r2SCAN ΔSCF predicts that Mg on Zn's site next to Sn on In's site in InGaZnO4 (P2/m) (Ga and Zn ordered in rows, charge +1, on the In site with 6 O at 2.17 to 2.23 Å, atom: O with 1 Mg at 2.03 Å, 1 Sn at 2.08 Å and 2 In at 2.21 to 2.22 Å, 2.0 Å from the defect) (remark: such values missed their lab check) has a core-level O 1s binding-energy shift (relative to the same site in the perfect crystal) of 0.62 eV, a core-level O 1s binding-energy shift (relative to the mean over O's sites in the perfect crystal) of 0.38 eV, an initial-state part of the O 1s shift (relative to the same site in the perfect crystal) of 0.50 eV and a final-state (screening) part of the O 1s shift (relative to the same site in the perfect crystal) of 0.12 eV.